DFT results

an unsupported (001) nanosheet comprising 6 cationic layers of orthorhombic Pca21-HfO2 (c as the polar axis, (1×2) cell, adsorbates: 2 OH⁻ (positive face) and 2 H⁺ (negative face), defects per 52 Å² cell: 2 Sm_Hf and 1 V_O, dopant site: outermost cation layer at the negative polar face) was studied in one-shot HSE06 on r2SCAN+rVV10 orbitals and geometries (remark: not checked against measurements), where its solution energy (taking up bixbyite Sm2O3 and giving off monoclinic HfO2) equals -0.494 eV per Sm.